Simulation summary

Compound & Space group & Case & Theory & E$_{surf}$ [J m-2] \\
\hline
CsInBiH (11-20) surface & P3m1, #156 & 4.8 Å thick & AM05 & 0.29 \\
Pb$_3$Sn$_2$Se$_2$Te$_3$ (100) surface & C2/m, #12 & 12.8 Å thick & DFT-r2SCAN & 0.34 \\